DFT results

| Compound | Symmetry | System | Theory | Remark | Surface energy [J/m²] |
|---|---|---|---|---|---|
| TiWNi2Si2 | P21/m | (100) surface, 12.1 Å film | HSE | doubtful: it includes the strain energy of another functional's geometry | 2.86 |
| Hf1 S1 | I41md | (110) facet, thickness t = 3.6 Å | HSE | doubtful: it includes the strain energy of another functional's geometry | 1.73 |
| Ba1 I1 Te1 | Immm | (010) facet, thickness t = 16.2 Å | PBEsol+D3(BJ) | doubtful: it includes the strain energy of another functional's geometry | 0.30 |
| Sc4RhGa3 | P4/mmm | (110) surface, 11.6 Å film | HSEsol | doubtful: it includes the strain energy of another functional's geometry | 1.48 |
| Al1 O3 Sn1 | P-31m | (11-20) facet, thickness t = 7.5 Å | HSE | doubtful: it includes the strain energy of another functional's geometry | 0.93 |
| Ru1 Sn1 Ti1 V1 | F-43m | (110) facet, thickness t = 4.4 Å | r²SCAN | - | 1.86 |
| Ta1 Ti1 W1 | P3m1 | (11-20) facet, thickness t = 11.3 Å | DFT-LDA | doubtful: it includes the strain energy of another functional's geometry | 2.72 |
| Ag3 Pt2 | R-3m | (10-11) facet, thickness t = 7.2 Å | r2SCAN+SOC | doubtful: it includes the strain energy of another functional's geometry | 1.48 |
| Cr1 Rh3 | Pm-3m | (311) facet, thickness t = 5.6 Å | r²SCAN | doubtful: it includes the strain energy of another functional's geometry | 2.61 |
| Au5Ag6Cu | Immm | (001) surface, 18.1 Å film | HSE | doubtful: it includes the strain energy of another functional's geometry | 0.86 |
| C2 Cr1 Nb2 W1 | P4mm | (110) facet, thickness t = 4.4 Å | HSE | doubtful: it includes the strain energy of another functional's geometry | 2.48 |
| Li2O | P42/mnm | (100) surface, 10.7 Å film | DFT-LDA | doubtful: it includes the strain energy of another functional's geometry | 1.00 |